DFT results

## Ru(CH2C(CH)CH2) adsorbed on Al-terminated RuAl(100) precovered with 1.9 tmm per nm², 1.07 nm² cell, tmm: trimethylenemethane
r2SCAN+rVV10//rev-vdW-DF2 results
remark: the same calculation in rev-vdW-DF2 missed its lab check on clean surfaces
formation energy (against Ru(s), CH4(g) and H2(g)): 5.45 eV
change in adsorption energy from the clean surface (positive if weaker): -0.31 eV

## amorphous In-Ga-Zn oxide (In:Ga:Zn = 1:3:6), O atom (bonded to 2 Ga and 1 Zn at 1.84 to 1.92 Å), defect-free, quenched sample 4
HSE06 on r2SCAN geometries results
remark: such values missed their lab check; a learned potential made the glass; the sign means little, as η is near 1
quadrupole coupling C_Q of ¹⁷O: 4.72 MHz

## the aqueous cleavage of the In-N bond of InCl2(H2O)-NH2 (a cluster model of InN) by HBr, 3 further explicit waters, etchant at 1 mol/L, its parts already together, a path on which the metal first binds the new group
ωB97M-V/SMD//B3LYP-D4 results
remark: this method missed its lab check; the change with temperature is unreliable; the metal has fewer neighbors than in many solids, so may react far more easily than its film; the metal may hold too few waters; ωB97M-V's barriers on metals are below measured ones
Gibbs energy barrier at 80 °C (largest rise from the reactants or any minimum reached first): 52.1 kJ/mol
log10 of the Eyring rate per bond in s⁻¹ (80 °C, 1 mol/L of preassociated etchant): 5.2

## ZrO$_{2}$($\bar{1}$11) (monoclinic, hydroxylated, bridging OH at 4.5 nm⁻²), surface Zr atom (bonded to 6 O, and to N of the adsorbate; 1.5 Å below the adsorbate-free surface's top heavy atom) beside the adsorbed product of the step O-Zr(NMe2)3* + H2O → O-Zr(NMe2)2(OH)* + HNMe2 (earlier: Zr(NMe2)4 binds at O-H and loses NMe2 as HNMe2), surface coverage 0.75 nm⁻²
HSE06 ΔSCF on r2SCAN+rVV10 geometries results
remark: its lab check passed, but had no case like this; the product may have lower forms; less sure for a transition metal in a compound
core-level Zr 3d5/2 binding-energy shift (relative to the substrate's own line): -0.07 eV